Formula  Case  Method  Remark  ΔBE (Hf 4f, Fermi-referenced solid minus vacuum-referenced HfF4 gas) [eV]
amorphous HfO2 capacitor with TiN(001) electrodes and 5.2 excess O atoms per nm²  Hf atom (bonded to 6 O at 1.95 to 2.20 Å; bonded to the added O; 3.9 Å into the amorphous HfO2 from the electrode's outer plane) at interstitial O (4.3 Å into the amorphous HfO2 from the electrode's outer plane) in a stack  r2SCAN ΔSCF  atoms' shifts narrowly missed their lab check; one small model of the interface; the stack has a lower, rebuilt form; includes a wider rearrangement of the stack; atoms move off their sites; the oxide's binding energies are probably too high  -9.05